Computed values

rhombohedral InHfS₂ (R-3m) by r2SCAN+rVV10 -> spin polarization P of the electric current (P < 0 for minority spin) 0.0 %, root-mean-square band velocity at EF 6.10 10⁵ m/s, minimum plasma frequency over all directions 1.38 eV, ρλ product 16.4 10⁻¹⁶ Ω m², best-axis ρλ product 11.4 10⁻¹⁶ Ω m², resistivity–mean free path product along the least favorable axis 134.5 10⁻¹⁶ Ω m²
orthorhombic Ho₃Ru₂Ge₃ (Cmcm) by r2SCAN+rVV10 -> spin polarization P of the electric current (P < 0 for minority spin) 0.0 %, root-mean-square band velocity at EF 3.07 10⁵ m/s, minimum plasma frequency over all directions 1.84 eV, ρλ product 32.9 10⁻¹⁶ Ω m², best-axis ρλ product 22.1 10⁻¹⁶ Ω m², resistivity–mean free path product along the least favorable axis 44.5 10⁻¹⁶ Ω m²
hexagonal MgGa₂ (P6₃/mmc) by DFT-r2SCAN -> spin polarization P of the electric current (P < 0 for minority spin) 0.0 %, minimum plasma frequency over all directions 4.29 eV, maximum directional plasma frequency ωp,max 5.33 eV, ρλ product 17.7 10⁻¹⁶ Ω m², best-axis ρλ product 15.7 10⁻¹⁶ Ω m², resistivity–mean free path product along the least favorable axis 23.9 10⁻¹⁶ Ω m²
PrRuRh2B2 (P6222) by r2SCAN+rVV10 -> spin polarization P of the electric current (P < 0 for minority spin) 0.0 %, root-mean-square band velocity at EF 4.65 10⁵ m/s, minimum plasma frequency over all directions 2.86 eV, ρλ product 17.5 10⁻¹⁶ Ω m², best-axis ρλ product 9.6 10⁻¹⁶ Ω m², resistivity–mean free path product along the least favorable axis 29.5 10⁻¹⁶ Ω m²
AgBi2 (I4/mcm) by r2SCAN+rVV10 -> spin polarization P of the electric current (P < 0 for minority spin) 0.0 %, root-mean-square band velocity at EF 8.17 10⁵ m/s, minimum plasma frequency over all directions 4.78 eV, ρλ product 17.8 10⁻¹⁶ Ω m², best-axis ρλ product 17.5 10⁻¹⁶ Ω m², resistivity–mean free path product along the least favorable axis 18.4 10⁻¹⁶ Ω m²
tetragonal BaRh₂B₂ (I4/mmm) by DFT-r2SCAN -> spin polarization P of the electric current (P < 0 for minority spin) 0.0 %
tetragonal Mn₂Fe₂N (P4/mmm) by DFT-PBE -> spin polarization P of the electric current (P < 0 for minority spin) 10 %, majority-minus-minority spin difference in the squared Drude plasma frequency Δ(ω_p²) 0.7 eV²
1T-MoS2 (P-3m1) by r2SCAN+rVV10 -> spin polarization P of the electric current (P < 0 for minority spin) 0.0 %, root-mean-square band velocity at EF 4.46 10⁵ m/s, minimum plasma frequency over all directions 1.96 eV, ρλ product 21.0 10⁻¹⁶ Ω m², best-axis ρλ product 16.0 10⁻¹⁶ Ω m², resistivity–mean free path product along the least favorable axis 55.3 10⁻¹⁶ Ω m²
orthorhombic Sc₃Ir₂Si₃ (Cmcm) by DFT-r2SCAN -> spin polarization P of the electric current (P < 0 for minority spin) 0.0 %, minimum plasma frequency over all directions 1.68 eV, maximum directional plasma frequency ωp,max 2.89 eV, ρλ product 28.3 10⁻¹⁶ Ω m², best-axis ρλ product 18.1 10⁻¹⁶ Ω m², resistivity–mean free path product along the least favorable axis 46.2 10⁻¹⁶ Ω m²
orthorhombic Cs₃Cd₄As₄ (Pmm2) by DFT-r2SCAN -> spin polarization P of the electric current (P < 0 for minority spin) 0.0 %, minimum plasma frequency over all directions 0.42 eV, maximum directional plasma frequency ωp,max 2.42 eV, ρλ product 52.7 10⁻¹⁶ Ω m², best-axis ρλ product 35.7 10⁻¹⁶ Ω m², root-mean-square band velocity at EF 4.00 10⁵ m/s
orthorhombic YScIr (Pnma) by DFT-r2SCAN -> spin polarization P of the electric current (P < 0 for minority spin) 0.0 %, minimum plasma frequency over all directions 1.82 eV, maximum directional plasma frequency ωp,max 2.20 eV, ρλ product 29.0 10⁻¹⁶ Ω m², best-axis ρλ product 25.2 10⁻¹⁶ Ω m², resistivity–mean free path product along the least favorable axis 34.6 10⁻¹⁶ Ω m²
ZrTiNi3Pt3 (P63/mmc) by DFT-r2SCAN -> spin polarization P of the electric current (P < 0 for minority spin) 0.0 %, minimum plasma frequency over all directions 1.40 eV, maximum directional plasma frequency ωp,max 1.70 eV, ρλ product 73.6 10⁻¹⁶ Ω m², best-axis ρλ product 72.2 10⁻¹⁶ Ω m², resistivity–mean free path product along the least favorable axis 74.4 10⁻¹⁶ Ω m²
Heusler Co₂TiAl (Fm-3m) by DFT-r2SCAN -> spin polarization P of the electric current (P < 0 for minority spin) 0.0 %, minimum plasma frequency over all directions 3.93 eV, maximum directional plasma frequency ωp,max 3.93 eV, ρλ product 17.6 10⁻¹⁶ Ω m², best-axis ρλ product 17.6 10⁻¹⁶ Ω m², resistivity–mean free path product along the least favorable axis 17.6 10⁻¹⁶ Ω m²
CaPd2P2 (I4/mmm) by DFT-r2SCAN -> spin polarization P of the electric current (P < 0 for minority spin) 0.0 %
orthorhombic K₃Pd₃H₇ (Pmmm) by r2SCAN+rVV10 -> spin polarization P of the electric current (P < 0 for minority spin) 0.0 %, root-mean-square band velocity at EF 10.18 10⁵ m/s, minimum plasma frequency over all directions 0.17 eV, ρλ product 25.9 10⁻¹⁶ Ω m², best-axis ρλ product 14.8 10⁻¹⁶ Ω m², maximum directional plasma frequency ωp,max 5.89 eV
orthorhombic Hf₃AlN (Cmcm) by r2SCAN+rVV10 -> spin polarization P of the electric current (P < 0 for minority spin) 0.0 %, root-mean-square band velocity at EF 4.65 10⁵ m/s, minimum plasma frequency over all directions 1.90 eV, ρλ product 15.5 10⁻¹⁶ Ω m², best-axis ρλ product 8.2 10⁻¹⁶ Ω m², resistivity–mean free path product along the least favorable axis 56.3 10⁻¹⁶ Ω m²